Q: What does HSE06 give for an In_Ga-Ca_Ga pair in monoclinic Ga2O3 (charge +1, spin 1, on the Ga site with 6 O at a mean 2.00 Å and the Ga site with 6 O at a mean 2.00 Å, about C1 symmetry, nucleus: Ga with 4 O at 1.80 to 1.91 Å, 1.91 Å from the atom with the most spin)?
A: The quadrupole coupling eQVzz/h of ⁶⁹Ga is 35.4 MHz, the field-gradient asymmetry η is 0.32, the net spin on the atom (in its Voronoi cell) is -0.005 electrons, the net s spin on the atom (in its PAW sphere) is -0.004 electrons, the net p spin on the atom (in its PAW sphere) is -0.009 electrons and the net d spin on the atom (in its PAW sphere) is 0.005 electrons.

Q: What does DD-PBE0 on HSE06 geometries give for a V_N-Mn_Ga pair in wurtzite GaN (space group P63mc, #186) (charge +3, spin 2, about Cs symmetry, nucleus: Ga with 4 N at 1.92 to 1.95 Å, 3.26 Å from the atom with the most spin, mean of 2 alike)?
A: The quadrupole coupling eQVzz/h of ⁶⁹Ga is -9.60 MHz and the net spin on the atom (in its Voronoi cell) is 0.014 electrons.